formula	symmetry	case	theory	result
MgSnO2	Imma	-	PBE+D3(BJ)	volume 16.4 Å³ per atom
GaAl6As7	R3m	under +1.12% shear between [0001] and [1-100]	PBE	calculated band gap 1.18 eV